Calculated properties

At the DFT (PBEsol) level, SrSnF6 in P312 (+5.4% shear strain between [11-20] and [1-100]) shows a computed lowest direct bandgap of 5.611 eV.
At the DFT-LDA level, trigonal ordered MgS0.5Te0.5 in P3m1, trigonal shows a computed lowest direct bandgap of 1.437 eV.